r²SCAN+rVV10 shifted to the HSE06 gap run on PuNa2RbBr6 (R3, No. 146) finished: direct absorption edge (α = 1 μm⁻¹) = 5.29 eV, calculated optical absorption onset relative to E_g = 1.76 eV, direct absorption edge (α = 10 μm⁻¹) = 6.14 eV, optical absorption coefficient for vertical transitions at a wavelength of 589 nm = 0.00 per μm, theoretical maximum power conversion efficiency of a 0.5 μm thick solar cell from direct absorption = 0.1 %
r²SCAN shifted to the HSE06 gap run on Ga3VO7 (R3m) finished: direct absorption edge (α = 1 μm⁻¹) = 5.02 eV, calculated optical absorption onset relative to E_g = 0.03 eV, direct absorption edge (α = 10 μm⁻¹) = 5.10 eV, optical absorption coefficient for vertical transitions at a wavelength of 589 nm = 0.00 per μm, theoretical maximum power conversion efficiency of a 0.5 μm thick solar cell from direct absorption = 0.0 %
r²SCAN shifted to the HSE06 gap run on La(HCO2)3 (R3m, No. 160) finished: direct absorption edge (α = 1 μm⁻¹) = 6.24 eV, calculated optical absorption onset relative to E_g = 0.12 eV, direct absorption edge (α = 10 μm⁻¹) = 6.98 eV, optical absorption coefficient for vertical transitions at a wavelength of 589 nm = 0.00 per μm, theoretical maximum power conversion efficiency of a 0.5 μm thick solar cell from direct absorption = 0.0 %
r²SCAN+rVV10 shifted to the HSE06 gap run on C12H7Cl4NO2S (P-1) finished: direct absorption edge (α = 1 μm⁻¹) = 4.10 eV, calculated optical absorption onset relative to E_g = 0.11 eV, direct absorption edge (α = 10 μm⁻¹) = 4.69 eV, optical absorption coefficient for vertical transitions at a wavelength of 589 nm = 0.00 per μm, theoretical maximum power conversion efficiency of a 0.5 μm thick solar cell from direct absorption = 0.0 %
r²SCAN shifted to the HSE06 gap run on LiPuH2F6 (P2_1/c, No. 14) finished: direct absorption edge (α = 1 μm⁻¹) = 4.84 eV, calculated optical absorption onset relative to E_g = 1.05 eV, direct absorption edge (α = 10 μm⁻¹) = 6.75 eV, optical absorption coefficient for vertical transitions at a wavelength of 589 nm = 0.00 per μm, theoretical maximum power conversion efficiency of a 0.5 μm thick solar cell from direct absorption = 0.0 %
r²SCAN+rVV10 shifted to the HSE06 gap run on HgLa2S4 (C2/m, No. 12) finished: direct absorption edge (α = 1 μm⁻¹) = 3.30 eV, calculated optical absorption onset relative to E_g = 0.22 eV, direct absorption edge (α = 10 μm⁻¹) = 3.72 eV, optical absorption coefficient for vertical transitions at a wavelength of 589 nm = 0.00 per μm, theoretical maximum power conversion efficiency of a 0.5 μm thick solar cell from direct absorption = 2.4 %
r²SCAN shifted to the HSE06 gap run on Y2As4O9 (P-1, No. 2) finished: direct absorption edge (α = 1 μm⁻¹) = 4.55 eV, calculated optical absorption onset relative to E_g = 0.17 eV, direct absorption edge (α = 10 μm⁻¹) = 5.04 eV, optical absorption coefficient for vertical transitions at a wavelength of 589 nm = 0.00 per μm, theoretical maximum power conversion efficiency of a 0.5 μm thick solar cell from direct absorption = 0.0 %
r²SCAN shifted to the HSE06 gap with spin–orbit coupling run on In2CdPbBr6 (P4mm, No. 99) finished: direct absorption edge (α = 1 μm⁻¹) = 2.98 eV, calculated optical absorption onset relative to E_g = 0.38 eV, direct absorption edge (α = 10 μm⁻¹) = 3.13 eV, optical absorption coefficient for vertical transitions at a wavelength of 589 nm = 0.00 per μm, theoretical maximum power conversion efficiency of a 0.5 μm thick solar cell from direct absorption = 4.1 %
r²SCAN shifted to the HSE06 gap with spin–orbit coupling run on KNaPb2Cl6 (R3) finished: direct absorption edge (α = 1 μm⁻¹) = 3.21 eV, calculated optical absorption onset relative to E_g = 0.03 eV, direct absorption edge (α = 10 μm⁻¹) = 3.83 eV, optical absorption coefficient for vertical transitions at a wavelength of 589 nm = 0.00 per μm, theoretical maximum power conversion efficiency of a 0.5 μm thick solar cell from direct absorption = 2.6 %
r²SCAN shifted to the HSE06 gap run on K3Cr4O16P (Cc, No. 9) finished: direct absorption edge (α = 1 μm⁻¹) = 4.39 eV, calculated optical absorption onset relative to E_g = 0.01 eV, direct absorption edge (α = 10 μm⁻¹) = 4.55 eV, optical absorption coefficient for vertical transitions at a wavelength of 589 nm = 0.00 per μm, theoretical maximum power conversion efficiency of a 0.5 μm thick solar cell from direct absorption = 0.0 %
r²SCAN shifted to the HSE06 gap run on Pb2HIO6 (P1) finished: direct absorption edge (α = 1 μm⁻¹) = 4.41 eV, calculated optical absorption onset relative to E_g = 0.34 eV, direct absorption edge (α = 10 μm⁻¹) = 4.75 eV, optical absorption coefficient for vertical transitions at a wavelength of 589 nm = 0.00 per μm, theoretical maximum power conversion efficiency of a 0.5 μm thick solar cell from direct absorption = 0.0 %
r²SCAN+rVV10 shifted to the HSE06 gap run on KScP2S6 (Fdd2) finished: direct absorption edge (α = 1 μm⁻¹) = 3.81 eV, calculated optical absorption onset relative to E_g = 0.03 eV, direct absorption edge (α = 10 μm⁻¹) = 3.83 eV, optical absorption coefficient for vertical transitions at a wavelength of 589 nm = 0.00 per μm, theoretical maximum power conversion efficiency of a 0.5 μm thick solar cell from direct absorption = 0.2 %
r²SCAN shifted to the HSE06 gap run on CuRbF4 (P2_1/c, No. 14) finished: direct absorption edge (α = 1 μm⁻¹) = 3.31 eV, calculated optical absorption onset relative to E_g = 0.23 eV, direct absorption edge (α = 10 μm⁻¹) = 3.31 eV, optical absorption coefficient for vertical transitions at a wavelength of 589 nm = 0.00 per μm, theoretical maximum power conversion efficiency of a 0.5 μm thick solar cell from direct absorption = 2.0 %
r²SCAN shifted to the HSE06 gap run on V2CuO6 (C2/c, No. 15) finished: direct absorption edge (α = 1 μm⁻¹) = 3.80 eV, calculated optical absorption onset relative to E_g = 0.18 eV, direct absorption edge (α = 10 μm⁻¹) = 4.02 eV, optical absorption coefficient for vertical transitions at a wavelength of 589 nm = 0.00 per μm, theoretical maximum power conversion efficiency of a 0.5 μm thick solar cell from direct absorption = 0.3 %
r²SCAN shifted to the HSE06 gap run on K2Li2SeS (P4mm) finished: direct absorption edge (α = 1 μm⁻¹) = 3.85 eV, calculated optical absorption onset relative to E_g = 0.06 eV, direct absorption edge (α = 10 μm⁻¹) = 4.60 eV, optical absorption coefficient for vertical transitions at a wavelength of 589 nm = 0.00 per μm, theoretical maximum power conversion efficiency of a 0.5 μm thick solar cell from direct absorption = 0.2 %
r²SCAN shifted to the HSE06 gap run on KCs5F6 (C2/m, No. 12) finished: direct absorption edge (α = 1 μm⁻¹) = 7.64 eV, calculated optical absorption onset relative to E_g = 0.32 eV, direct absorption edge (α = 10 μm⁻¹) = 8.42 eV, optical absorption coefficient for vertical transitions at a wavelength of 589 nm = 0.00 per μm, theoretical maximum power conversion efficiency of a 0.5 μm thick solar cell from direct absorption = 0.0 %